Simulation summary

FeW₂B₂ [Immm, no. 71] was studied in DFT-PBE, where its volume per atom equals 10.4 Å³ per atom.
Within WC, the (1 1 0) facet of bcc tungsten (4.5 Å thick layer) (remark: doubtful: it includes the strain energy of another functional's geometry) is found to have a surface energy γ of 3.35 J/m2. When W (Im-3m) is measured, the mean surface energy is 2.9 J/m².
Within r²SCAN+rVV10, α-mercurous molybdate is found to have a harmonic average of the effective mass of holes over crystal directions of 0.558 mₑ.
Sn₂Si₃Ge₅ [Imm2, no. 44] was studied in LAK, where its volume per atom equals 25.2 Å³ per atom.